NiFe, (001) film, about 9 Å thick ({110} on the underlying cubic axes)
functional: r²SCAN
density of electronic states g(E) within roughly 0.2 eV on either side of the Fermi level: 0.801 states/eV per atom
DOS spin polarization near EF: -62.03 %
largest local spin magnetic moment μ_spin: 3.188 μB

Cu, (0001) film, about 8 Å thick, with Pd for the outermost Cu
functional: GGA-PBE
density of electronic states g(E) within roughly 0.2 eV on either side of the Fermi level: 0.420 states/eV per atom

TiGeSi (C2/c), (001) surface, slab thickness = 6.5 Å
functional: GGA-PBE
density of electronic states g(E) within roughly 0.2 eV on either side of the Fermi level: 0.979 states/eV per atom

intermetallic Al₂Cu, (101) slab, thickness of about 10 Å, with substitution of the outermost Cu by Ru
functional: GGA-PBE
density of electronic states g(E) within roughly 0.2 eV on either side of the Fermi level: 0.384 states/eV per atom

ordered NiGe₀.₅Si₀.₅ (Pmc2₁), (010) surface, slab thickness = 11.2 Å
functional: DFT-LDA
density of electronic states g(E) within roughly 0.2 eV on either side of the Fermi level: 0.504 states/eV per atom

intermetallic Fe₂CoNi (Cmcm), (001) surface, slab thickness = 8.2 Å
functional: DFT-LDA
density of electronic states g(E) within roughly 0.2 eV on either side of the Fermi level: 1.045 states/eV per atom
DOS spin polarization near EF: -65.83 %
largest local spin magnetic moment μ_spin: 2.832 μB

ordered Sn₀.₅Ge₀.₅ (P6₃mc)
functional: DFT-LDA
remark: doubtful
density of electronic states g(E) within roughly 0.2 eV on either side of the Fermi level: 0.044 states/eV per atom

PdCd3 (Pm-3m), (111) surface, 7.2 Å film
functional: GGA-PBE
remark: doubtful
density of electronic states g(E) within roughly 0.2 eV on either side of the Fermi level: 0.443 states/eV per atom

rock-salt TiC (Fm-3m), (110) surface, 10.7 Å film
functional: GGA-PBEsol
density of electronic states g(E) within roughly 0.2 eV on either side of the Fermi level: 0.355 states/eV per atom

intermetallic RhCo₂ (P3̄m1), (112̄0) surface, slab thickness = 3.9 Å
functional: GGA-PBE
density of electronic states g(E) within roughly 0.2 eV on either side of the Fermi level: 1.536 states/eV per atom
DOS spin polarization near EF: -51.63 %
largest local spin magnetic moment μ_spin: 1.976 μB

palladium aluminum iodide (Pd₅AlI₂) (I4/mmm)
functional: PBE+D3(BJ)
density of electronic states g(E) within roughly 0.2 eV on either side of the Fermi level: 0.404 states/eV per atom

C54 TiSi2 (Fddd), (001) surface, 10.7 Å film
functional: DFT-LDA
density of electronic states g(E) within roughly 0.2 eV on either side of the Fermi level: 0.596 states/eV per atom